According to r²SCAN ΔSCF on r²SCAN+rVV10 geometries, an F atom (in FN; bonded to N) of reacted NF3 (split into FN (on Cu) and 2 × F (on Cu)) on adsorbate-free Cu(100) (coverage 0.99 per nm²) (remark: not checked against measurements; other products may be lower) has a F 1s binding energy shift relative to F bonded to N in gas-phase NF₃ (work function of the adsorbate-free surface added) of -6.59 eV, a F 1s BE shift, initial-state part (adsorbate-free surface WF added, reference: F bonded to N in gas-phase NF₃) of -2.43 eV and a F 1s BE shift due to final-state effects, referenced to F bound to N in NF₃ vapor (WF of the adsorbate-free surface added to the BE) of -4.16 eV. According to r²SCAN, the (210) surface plane of LiF (lithium fluoride) (space group Fm-3m, #225) (16.1 Å slab, cut between atomic planes 0.89 Å apart, with Li and F outermost on both sides, reconstructed in a cell of 3.99 × 8.92 Å, for the Li atom 0.92 Å below the outermost atom) has a q_Bader of 0.91 e and a minimum Li-F distance of 1.93 angstrom. According to rev-vdW-DF2, an ordered monolayer of the sulfonic acid C10H5F17O3S (R-SO3H → RSO3* + H*, R = 1H,1H,2H,2H-perfluorodecyl, H* on a surface anion) on TiO₂ (anatase, (101) surface, no adsorbates) (2.58 molecules per nm², 1 per cell) (remark: this kind of calculation missed its lab check; such tilts were far too large) has a θ_tilt of the chains (vs surface normal) of 50 degrees. At the transition-state theory on PBEsol with r²SCAN+rVV10's prefactor level, a single Na adatom on Si(111), with one F on each top Si atom (remark: the same calculation in r2SCAN+rVV10 missed its lab check on barriers; an idealized termination) shows a hopping rate per path in the easiest direction at 25 °C of 2.7e+09 s⁻¹, a hopping rate per path in the easiest direction at 100 °C of 1.1e+10 s⁻¹, a hopping rate per path in the easiest direction at 250 °C of 5.9e+10 s⁻¹ and a hopping rate per path in the easiest direction at 400 °C of 1.5e+11 s⁻¹. At the rev-vdW-DF2 on r²SCAN+rVV10 geometries level, the reaction S-S + CH3OH → S-OCH3 + H-S of one molecule with one S-S bond in amorphous-phase GeS₂ (at one 2.06 Å bond picked for a low transition state, with the attacked S bonded to 1 S and 1 Ge, and the leaving S to 1 S and 1 Ge at an angle of 100° to the bond) (remark: the same calculation in r2SCAN+rVV10 missed its lab check on reaction energies; a learned potential made the glass; other bonds change too) shows a reaction energy relative to the gas-phase molecule and the pristine glass (negative = exothermic) of 1.08 eV. According to optB86b-vdW, a parallel bilayer of CdI2-type ZnBr2 on SnSe2 midway between AbC AbC and AbC BcA stacking (sites lettered from the bottom, anions in capitals, strained to a common lattice) (remark: not checked against measurements; sensitive to the choice of valence shells) has a total energy relative to the AbC AbC-stacked bilayer of 17.04 meV per unit cell and a perpendicular distance between facing atomic planes of neighbouring layers of 3.311 angstrom. According to r²SCAN+rVV10, the band of the antisymmetric C-H stretch of CH3 bonded to C (4 modes per cell) at the reacting site after the step AlMe2(OiPr) → AlMe(OiPr)* + Me* on bare Mo(110) (1.1 nm² cell) (remark: not checked against measurements; the product may have lower forms) has an out-of-plane IR intensity per cell of 9.7 km/mol. At the PBEsol on r²SCAN geometries level, an iron dopant on an aluminum site in RhAl (rhodium aluminide) (space group Pm-3m, #221) (rich limits set by the pure elements or spontaneous vacancies, ignoring other compounds) (remark: not checked against measurements) shows a Fe impurity formation energy in the Rh-rich limit, referenced to bulk Fe of -0.14 eV and a Fe impurity formation energy in the Al-rich limit, referenced to bulk Fe of 1.80 eV. According to DD-RSH-CAM, a rhodium dopant on a zinc site in MgSe₄Zn₃ (space group P-43m, #215) (an ordered alloy) (remark: a charge may not be stable) has a maximum stable charge state of 2 e. At the r²SCAN level, polar orthorhombic (Pca21) Hf0.5Zr0.5O2 with Ti on 12.5% of the cation sites ((111) film at 0% biaxial strain, one quasi-random Hf14Zr14Ti4O64 cell, uniform polarization reversal with oxygen crossing the cation planes, through Pbcm) (remark: not checked against measurements) shows a ΔE_sw (switching barrier) of 135.7 meV per formula unit, an E_reversed − E_initial (dopants fixed in place) of 1.5 meV per formula unit and a spontaneous polarisation along c, taken as half the switched charge of 73.8 μC cm⁻². According to ωB97M-V//r²SCAN+rVV10, the reaction PH3(g) → PH2* + H* (dissociative adsorption; PH2 goes to the In atom and H to the As atom) at two bonded surface atoms (bare In and bare As) on bare InAs(110) (1.57 nm² cell) (remark: not checked against measurements) has an E_ads of the unreacted molecule (negative = bound) of -0.69 eV and a reaction energy relative to the separated reactants of -0.49 eV. According to DD-r²SCAN, an iron substitutional in cubic diamond (carbon) (in its lowest form at each charge) has a ΔV_rel (q = +1, E_F = E_V) of 8.0 Å^3, a ΔV_rel (q = +1, E_F = E_C) of 8.9 Å^3, a (dE_f/dε_∥)_min over orientations, (001) biaxial strain, tension positive, q = +1, E_F = E_VBM of -437 meV/%, a (dE_f/dε_∥)_max over orientations, (001) biaxial strain, tension positive, q = +1, E_F = E_VBM of -383 meV/%, a lowest slope of formation energy vs. tensile strain among defect orientations, uniaxial stress along [110], charge +1, Fermi level at the valence band maximum of -216 meV/% and a maximum strain derivative of the defect formation energy over orientations, uniaxial tension along [110], charge state +1, Fermi level at the VBM of -189 meV/%.